* bixbyite In2O3 (space group Ia-3), S on O's site, net spin 0 μB at charge +4 and 1 μB at charge +3, in a metastable form at charge +4: HSE06 (remark: the same atoms are lower as another defect; one charge is never the lowest (negative U); one vibration describes it poorly; from an extrapolated curve; such values missed their lab check) Huang–Rhys factor for lattice relaxation after the charge-state change +3 → +4, evaluated in charge state +4 42, Huang–Rhys factor for lattice relaxation after the charge-state change +4 → +3, evaluated in charge state +3 110
* quartz (SiO₂) (space group P3₂21, trigonal), C_O defect, total magnetic moment 1 μB for q = +1 and 2 μB for q = 0, metastable configuration at q = 0: HSE06 (remark: one charge is never the lowest (negative U); one vibration describes it poorly; such values missed their lab check) Huang–Rhys factor for lattice relaxation after the charge-state change 0 → +1, evaluated in charge state +1 91, effective phonon energy ħΩ in charge state +1, along the +1/0 configuration coordinate 24 meV, effective phonon energy ħΩ in charge state 0, along the +1/0 configuration coordinate 16 meV, PL FWHM (0 K, hole capture, initial charge 0) 0.53 eV
* m-HfO₂, Na_Hf defect, total magnetic moment 1 μB for q = 0 and 0 μB for q = -1, metastable configuration at q = -1: DD-r2SCAN (remark: one vibration describes it poorly; such values missed their lab check) Huang–Rhys factor for lattice relaxation after the charge-state change -1 → 0, evaluated in charge state 0 67, effective phonon energy ħΩ in charge state 0, along the 0/-1 configuration coordinate 20 meV, Huang–Rhys factor for lattice relaxation after the charge-state change 0 → -1, evaluated in charge state -1 50, effective phonon energy ħΩ in charge state -1, along the 0/-1 configuration coordinate 33 meV, photoluminescence linewidth at 0 K for recombination of a conduction-band electron with the defect in charge state 0 0.46 eV
* monoclinic ZrO₂ (space group P2₁/c, monoclinic), Te_O defect, O site in a shell of 3 Zr, mean radius 2.09 Å, charge states +8 and +7 with net moments of 0 μB and 1 μB respectively: DD-r2SCAN (remark: it has rearranged away from the named sites; one charge is never the lowest (negative U); an unsure charge correction; one vibration describes it poorly; such values missed their lab check) Huang–Rhys factor for lattice relaxation after the charge-state change +7 → +8, evaluated in charge state +8 61, effective phonon energy ħΩ in charge state +8, along the +8/+7 configuration coordinate 34 meV, Huang–Rhys factor for lattice relaxation after the charge-state change +8 → +7, evaluated in charge state +7 75, effective phonon energy ħΩ in charge state +7, along the +8/+7 configuration coordinate 29 meV, photoluminescence linewidth at 0 K for recombination of a conduction-band electron with the defect in charge state +8 0.40 eV
* zinc blende SiGe, Y_Si defect, ordered-alloy cell, N↑ − N↓ equivalent to 0 μB with defect charge +1 and 1 μB with defect charge 0: DD-r2SCAN (remark: a lower electronic state was found; one vibration describes it poorly; such values missed their lab check) Huang–Rhys factor for lattice relaxation after the charge-state change 0 → +1, evaluated in charge state +1 35, effective phonon energy ħΩ in charge state +1, along the +1/0 configuration coordinate 9 meV, Huang–Rhys factor for lattice relaxation after the charge-state change +1 → 0, evaluated in charge state 0 24, effective phonon energy ħΩ in charge state 0, along the +1/0 configuration coordinate 6 meV, photoluminescence linewidth at 0 K for recombination of a conduction-band electron with the defect in charge state +1 0.04 eV
* β-Si3N4 (space group P63/m), Bi on Si's site, net spin 1 μB at charge -2 and 0 μB at charge -3: HISS (remark: it has rearranged away from the named sites; one vibration describes it poorly; such values missed their lab check) Huang–Rhys factor for lattice relaxation after the charge-state change -3 → -2, evaluated in charge state -2 34, effective phonon energy ħΩ in charge state -2, along the -2/-3 configuration coordinate 40 meV, Huang–Rhys factor for lattice relaxation after the charge-state change -2 → -3, evaluated in charge state -3 20, effective phonon energy ħΩ in charge state -3, along the -2/-3 configuration coordinate 42 meV, PL FWHM (0 K, hole capture, initial charge -3) 0.47 eV
* alpha-Al2O3 (space group R-3c), vacancy of Al, net spin 2 μB at charge +1 and 3 μB at charge 0, in a metastable form at charge 0: r²SCAN (remark: the spin is unsure; a lower electronic state was found; one vibration describes it poorly; one charge would lose its carrier to a band; from an extrapolated curve; such values missed their lab check) Huang–Rhys factor for lattice relaxation after the charge-state change 0 → +1, evaluated in charge state +1 23
* HfZrO4 (space group Pc), Mg on Hf's site, net spin 0 μB at charge 0 and 1 μB at charge -1: DD-r2SCAN (remark: the same atoms are lower as another defect; one charge is never the lowest (negative U); one vibration describes it poorly; from an extrapolated curve; such values missed their lab check) Huang–Rhys factor for lattice relaxation after the charge-state change -1 → 0, evaluated in charge state 0 38, Huang–Rhys factor for lattice relaxation after the charge-state change 0 → -1, evaluated in charge state -1 120
* monoclinic Ga₂O₃, Cᵢ defect, total magnetic moment 0 μB for q = 0 and 1 μB for q = -1, metastable configuration at q = 0: HISS (remark: a lower electronic state was found; one vibration describes it poorly; from an extrapolated curve; such values missed their lab check) Huang–Rhys factor for lattice relaxation after the charge-state change 0 → -1, evaluated in charge state -1 83
* wurtzite ZnO, Hᵢ-V_O, total magnetic moment 0 μB for q = +3 and 1 μB for q = +2, metastable configuration at q = +3: r²SCAN (remark: one charge is never the lowest (negative U); the pair isn't bound at some charges; one vibration describes it poorly; from an extrapolated curve; such values missed their lab check) Huang–Rhys factor for lattice relaxation after the charge-state change +3 → +2, evaluated in charge state +2 58
* InGaZnO₄ (space group P2/m, monoclinic), V_O-N_O, ordered-cation model, one O site coordinated by 2 Ga and 2 Zn at 2.03 Å on average, another O site by 3 In and 1 Zn at 2.12 Å on average, total magnetization 0 μB (q = +3) and 1 μB (q = +2): r²SCAN (remark: one charge is never the lowest (negative U); a lower electronic state was found; the pair isn't bound at some charges; an unsure charge correction; one charge would lose its carrier to a band; one vibration describes it poorly; from an extrapolated curve; such values missed their lab check) Huang–Rhys factor for lattice relaxation after the charge-state change +3 → +2, evaluated in charge state +2 130
* Si-I, Oᵢ-V_Si, total magnetic moment 1 μB for q = +1 and 0 μB for q = 0: HSE06 (remark: a lower electronic state was found; one vibration describes it poorly; from an extrapolated curve; such values missed their lab check) Huang–Rhys factor for lattice relaxation after the charge-state change 0 → +1, evaluated in charge state +1 40
* 2H-AlN, N_Al defect, total magnetic moment 0 μB for q = 0 and 1 μB for q = -1, metastable configuration at q = -1: HISS (remark: a lower electronic state was found; one vibration describes it poorly; such values missed their lab check) Huang–Rhys factor for lattice relaxation after the charge-state change -1 → 0, evaluated in charge state 0 21, effective phonon energy ħΩ in charge state 0, along the 0/-1 configuration coordinate 74 meV, Huang–Rhys factor for lattice relaxation after the charge-state change 0 → -1, evaluated in charge state -1 65, effective phonon energy ħΩ in charge state -1, along the 0/-1 configuration coordinate 43 meV, PL FWHM (0 K, hole capture, initial charge -1) 0.42 eV
* 4H-SiC, Hᵢ-P_Si, k-type Si site, M = 0 μB (q = +2), M = 1 μB (q = +1), metastable structure at q = +1: HISS (remark: one charge is never the lowest (negative U); it has rearranged away from the named sites; the pair isn't bound at some charges; one vibration describes it poorly; such values missed their lab check) Huang–Rhys factor for lattice relaxation after the charge-state change +1 → +2, evaluated in charge state +2 16, effective phonon energy ħΩ in charge state +2, along the +2/+1 configuration coordinate 50 meV, effective phonon energy ħΩ in charge state +1, along the +2/+1 configuration coordinate 59 meV, PL FWHM (0 K, hole capture, initial charge +1) 0.36 eV
* wurtzite GaN (space group P6₃mc, hexagonal), Auᵢ defect, total magnetic moment 0 μB for q = +1 and 1 μB for q = 0, metastable configuration at q = +1: HSE06 (remark: one vibration describes it poorly; such values missed their lab check) Huang–Rhys factor for lattice relaxation after the charge-state change 0 → +1, evaluated in charge state +1 53, effective phonon energy ħΩ in charge state +1, along the +1/0 configuration coordinate 14 meV, effective phonon energy ħΩ in charge state 0, along the +1/0 configuration coordinate 21 meV, PL FWHM (0 K, hole capture, initial charge 0) 0.34 eV